r2SCAN ΔSCF on r2SCAN+rVV10 geometries gives a surface Mg atom (bonded to 5 O, and to O of the adsorbate; 0.1 Å above the adsorbate-free surface's top heavy atom) beside intact adsorbed EtOH on bare MgO(100) (coverage 0.71 per nm²) (remark: its calibration, in a metal, may not carry over) a Mg 2p3/2 core-electron binding energy (CEBE) from the adsorbate-free substrate's vacuum level on a scale anchored to one measured line of 53.69 eV.